Crystal; Space group; Method; Wavenumber of the lowest-lying optical phonon at the Brillouin zone centre (negative if imaginary) [cm^-1]
SnFCl; #129; SevenNet-l3i5 (machine-learned potential); -104.0
TaAg; #65; PET-OMat-S (machine-learned potential); -32.70